Calculated properties

Cd₄Te₃Se [P6₃mc, No. 186] by PET-OMat-S (machine-learned potential) -> energy of mixing from CdTe and CdSe in the P63mc structure 5.677 meV/atom
Cd8Te3Se5 [Cm] by r²SCAN (remark: doubtful: it includes the strain energy of another functional's geometry) -> energy of mixing from CdTe and CdSe in the P63mc structure 10.68 meV/atom